[LDA] molybdenum phosphide (P3m1): density of states N(E) averaged over approximately E_F ± 0.4 eV = 0.400 states/eV per atom
[PBE] gold (I4/mmm), substitutional Zn atom, biaxial ε_∥ = +1.6% on (001), doping level 1/27 (remark: doubtful: the k-mesh, or the interpolation on it, may be too coarse): density of states N(E) averaged over approximately E_F ± 0.4 eV = 0.285 states/eV per atom
[r2SCAN] Th₂Al₅Pt (Amm2): density of states N(E) averaged over approximately E_F ± 0.4 eV = 0.443 states/eV per atom, Γ-point frequency of the computational cell's topmost phonon branch = 352.5 1/cm
[revPBE] hexagonal YPdAl (P6̄2m): density of states N(E) averaged over approximately E_F ± 0.4 eV = 0.680 states/eV per atom
[PBEsol] NiAs-type chromium antimonide, (112̄0) surface, thickness t = 8.0 Å: density of states N(E) averaged over approximately E_F ± 0.4 eV = 0.637 states/eV per atom, spin polarization near E_F = 41.42 %, highest spin moment of any atom = 3.378 μB
[PBEsol] Ti4GeSi7 (C2), Al substituting for Si (site 4 of 5), 4.76% Al: density of states N(E) averaged over approximately E_F ± 0.4 eV = 0.377 states/eV per atom
[WC] ordered Hf₀.₅Ti₀.₅ (C2/m): density of states N(E) averaged over approximately E_F ± 0.4 eV = 1.147 states/eV per atom
[PBEsol] ordered Sr₀.₅Ca₀.₅Si₂ (P2/c) (remark: doubtful): density of states N(E) averaged over approximately E_F ± 0.4 eV = 0.280 states/eV per atom
[r²SCAN+rVV10] MgAl2 (Cmmm): density of states N(E) averaged over approximately E_F ± 0.4 eV = 0.387 states/eV per atom
[PBEsol] CdNiO₂ (R3̄m), neutral antisite Cd on the Ni sublattice, 28-atom supercell (remark: doubtful): density of states N(E) averaged over approximately E_F ± 0.4 eV = 0.151 states/eV per atom, spin polarization near E_F = -7.44 %
[PBEsol] C15 CaAl₂ (Fd3̄m), Al-site Pb, 1/32 substitution: density of states N(E) averaged over approximately E_F ± 0.4 eV = 0.487 states/eV per atom
[r2SCAN] HfTaN₂ (P6̄m2), neutral N vacancy defect, 36-atom supercell: density of states N(E) averaged over approximately E_F ± 0.4 eV = 0.347 states/eV per atom
[r2SCAN] orthorhombic lanthanum cuprate, neutral La vacancy defect, 28-atom supercell: density of states N(E) averaged over approximately E_F ± 0.4 eV = 0.288 states/eV per atom
[r²SCAN+rVV10] Re₃MoO₁₂ (P4/mmm), neutral O vacancy defect (site 4 of 4), 32-atom supercell: density of states N(E) averaged over approximately E_F ± 0.4 eV = 0.256 states/eV per atom
[PW91] A15 Nb₃Ga: density of states N(E) averaged over approximately E_F ± 0.4 eV = 1.235 states/eV per atom
[PBEsol] Fe₆Sn₃SiGe₂ (P3m1): density of states N(E) averaged over approximately E_F ± 0.4 eV = 0.889 states/eV per atom, spin polarization near E_F = -48.50 %, highest spin moment of any atom = 1.454 μB, mixing energy relative to Fe₂SnGe and Fe₂SnSi in the P6̄m2 structure = -6.710 meV/atom
[r²SCAN+D3(BJ)] WMo2ReS8 (Pmm2), In substituting for Mo (site 1 of 2), 1 in 4 (remark: doubtful): density of states N(E) averaged over approximately E_F ± 0.4 eV = 0.179 states/eV per atom
[PBE] V₃Mn₃Sn₂ (P6̄m2): density of states N(E) averaged over approximately E_F ± 0.4 eV = 0.877 states/eV per atom, spin polarization near E_F = 8.73 %, highest spin moment of any atom = 1.494 μB
[r2SCAN] HfNbZrTiO₈ (Pm) (remark: doubtful): density of states N(E) averaged over approximately E_F ± 0.4 eV = 0.205 states/eV per atom, spin polarization near E_F = 95.67 %
[PBE] LuCuAuIn (F4̄3m): density of states N(E) averaged over approximately E_F ± 0.4 eV = 0.365 states/eV per atom, Γ-point frequency of the computational cell's topmost phonon branch = 123.6 1/cm, mixing energy relative to LuAu₂In and LuCu₂In in the Fm3̄m structure = 11.39 meV/atom
[r²SCAN+D3(BJ)-ATM+SOC] Ti₂AgLi (P4mm), Ti-site Hf (next to 4 Li and 8 Ti), 12.5% Hf doping: density of states N(E) averaged over approximately E_F ± 0.4 eV = 0.520 states/eV per atom
[PBE] RuCoNiGe₆ (P3m1), Ge-site In (next to 1 Co, 6 Ge and 3 Ru), 1/24 substitution: density of states N(E) averaged over approximately E_F ± 0.4 eV = 0.423 states/eV per atom
[PBE] HfTa₂C₃ (P3̄m1), Ta-site W, 1/8 substitution: density of states N(E) averaged over approximately E_F ± 0.4 eV = 0.296 states/eV per atom
[PBEsol] TaWSi₄ (C2/m): density of states N(E) averaged over approximately E_F ± 0.4 eV = 0.246 states/eV per atom
[r²SCAN+D4] SrGa₂H₂ (P3̄m1): density of states N(E) averaged over approximately E_F ± 0.4 eV = 0.045 states/eV per atom
[r2SCAN] SnGeSi (P3m1), neutral O at an interstitial site, 24-atom supercell (remark: doubtful): density of states N(E) averaged over approximately E_F ± 0.4 eV = 0.039 states/eV per atom
[LDA] Ga2PSb (R3m), Cd substituting for Ga (next to 1 P and 3 Sb), 7.14% Cd: density of states N(E) averaged over approximately E_F ± 0.4 eV = 0.131 states/eV per atom
[PBEsol] Pt3Se2Te4 (Cm), Bi substituting for Te (site 1 of 4), 12.5% Bi: density of states N(E) averaged over approximately E_F ± 0.4 eV = 0.332 states/eV per atom
[PBE] CuPt-ordered InAs₀.₅Sb₀.₅ (R3m): density of states N(E) averaged over approximately E_F ± 0.4 eV = 0.039 states/eV per atom
[PBEsol] ordered Pt₂Ge₀.₅Si₀.₅ (C2/m): density of states N(E) averaged over approximately E_F ± 0.4 eV = 0.262 states/eV per atom
[RPBE] B2 ScAl, Al-site In, 1/16 substitution: density of states N(E) averaged over approximately E_F ± 0.4 eV = 0.521 states/eV per atom
[r²SCAN+D3(BJ)] ordered NbW₀.₅Mo₀.₅Se₄ (Pmm2), neutral He at an interstitial site, 24-atom supercell: density of states N(E) averaged over approximately E_F ± 0.4 eV = 0.407 states/eV per atom